{"formula": "In3Al3Sb2As4", "sg": "P3m1", "xc": "MACE-MPA-0 (machine-learned potential)", "bulk modulus [GPa]": 54}